Calculated properties

DD-r²SCAN predicts that interstitial C in monoclinic HfO2 [P21/c] (net spin 0 μB at charge +4 and 1 μB at charge +3, in a metastable form at charge +4) (remark: one charge is never the lowest (negative U); such values missed their lab check) has an emission bandwidth at 0 K for electron capture by a center of charge +4 of 0.54 eV. HSE06 gives Si on N's site next to a vacancy of N in β-Si3N4 [P63/m] (on the N site with 3 Si neighbours at a mean 1.74 Å and the N site with 3 Si neighbours at a mean 1.74 Å, net spin 0 μB at charge -2 and 1 μB at charge -3) (remark: such values missed their lab check) a PL band width W(0 K) for hole capture by the -3 state of 0.54 eV. r2SCAN predicts that substitutional Si on the Ga site neighboring a missing N atom (Si_Ga–V_N) in wurtzite GaN (net spin 1 μB at charge +1 and 0 μB at charge 0) (remark: a lower electronic state was found; the pair isn't bound at some charges; such values missed their lab check) has a PL band width W(0 K) for hole capture by the 0 state of 0.38 eV. DD-r²SCAN gives interstitial Co (Co_i) in 4H-SiC [P6_3mc] (net spin 1 μB at charge 0 and 0 μB at charge -1) (remark: one charge is never the lowest (negative U); such values missed their lab check) an emission bandwidth at 0 K for electron capture by a center of charge 0 of 0.37 eV and a PL band width W(0 K) for hole capture by the -1 state of 0.39 eV. HISS predicts that substitutional Nb on the Ga site (Nb_Ga) in CuAu-I ordered In0.5Ga0.5As (net spin 1 μB at charge +1 and 2 μB at charge 0) (remark: such values missed their lab check) has an emission bandwidth at 0 K for electron capture by a center of charge +1 of 0.13 eV and a PL band width W(0 K) for hole capture by the 0 state of 0.13 eV. DD-r²SCAN gives Rh on Ge's site in diamond-cubic Ge [Fd-3m] (net spin 1 μB at charge 0 and 0 μB at charge -1) (remark: such values missed their lab check) a PL band width W(0 K) for hole capture by the -1 state of 0.09 eV. r2SCAN gives a missing Si atom (V_Si) in alpha-quartz SiO2 (net spin 1 μB at charge -1 and 0 μB at charge -2, in a metastable form at charge -1) (remark: one charge is never the lowest (negative U); such values missed their lab check) an emission bandwidth at 0 K for electron capture by a center of charge -1 of 0.67 eV and a PL band width W(0 K) for hole capture by the -2 state of 0.55 eV. DD-r²SCAN gives substitutional Zn on the Al site (Zn_Al) in 2H-AlN (net spin 1 μB at charge 0 and 0 μB at charge -1) (remark: such values missed their lab check) an emission bandwidth at 0 K for electron capture by a center of charge 0 of 0.54 eV and a PL band width W(0 K) for hole capture by the -1 state of 0.44 eV. HSE06 gives substitutional Li on the Ga site (Li_Ga) in monoclinic Ga2O3 (on the Ga site with 4 O neighbours at a mean 1.84 Å, net spin 1 μB at charge -1 and 0 μB at charge -2, in a metastable form at charge -2) (remark: the host also self-traps holes; such values missed their lab check) a PL band width W(0 K) for hole capture by the -2 state of 0.41 eV. HISS predicts that Te on O's site in monoclinic ZrO2 [P21/c] (on the O site with 3 Zr neighbours at a mean 2.09 Å, net spin 0 μB at charge +2 and 1 μB at charge +1, in a metastable form at charge +1) (remark: it has rearranged away from the named sites; one charge is never the lowest (negative U); the host also self-traps holes; such values missed their lab check) has a PL band width W(0 K) for hole capture by the +1 state of 0.53 eV. HSE06 gives interstitial C (C_i) in corundum (Al2O3) (net spin 0 μB at charge 0 and 1 μB at charge -1) (remark: a lower electronic state was found; such values missed their lab check) an emission bandwidth at 0 K for electron capture by a center of charge 0 of 0.72 eV and a PL band width W(0 K) for hole capture by the -1 state of 0.75 eV. HSE06 predicts that substitutional Cu on the In site (Cu_In) in bixbyite In2O3 [Ia-3] (on the In site with 6 O neighbours at a mean 2.19 Å, net spin 2 μB at charge 0 and 1 μB at charge -1, in a metastable form at charge 0) (remark: the host also self-traps holes; such values missed their lab check) has a PL band width W(0 K) for hole capture by the -1 state of 0.41 eV. r2SCAN predicts that substitutional Rh (Rh_Si) in diamond cubic Si (net spin 1 μB at charge 0 and 0 μB at charge -1) (remark: such values missed their lab check) has a PL band width W(0 K) for hole capture by the -1 state of 0.12 eV. HSE06 gives substitutional Ag on the Ga site (Ag_Ga) in monoclinic InGaZnO4 [P2/m] (with its cations ordered, net spin 1 μB at charge -1 and 0 μB at charge -2) (remark: such values missed their lab check) a PL band width W(0 K) for hole capture by the -2 state of 0.46 eV. DD-r²SCAN predicts that Ga on P's site in zinc-blende InP [F-43m] (net spin 0 μB at charge +4 and 1 μB at charge +3, in a metastable form at charge +3) (remark: it has rearranged away from the named sites; one charge is never the lowest (negative U); such values missed their lab check) has an emission bandwidth at 0 K for electron capture by a center of charge +4 of 0.09 eV. r2SCAN predicts that substitutional Si on the Ga site neighboring a missing As atom (Si_Ga–V_As) in zinc-blende GaAs [F-43m] (net spin 1 μB at charge +1 and 0 μB at charge 0) (remark: one charge is never the lowest (negative U); such values missed their lab check) has an emission bandwidth at 0 K for electron capture by a center of charge +1 of 0.17 eV.